Simulation summary

Compound	Symmetry	Theory	Atomic volume [Å^3/atom]
Rb<sub>2</sub>CaBrClI<sub>2</sub>	Immm	rev-vdW-DF2	39.9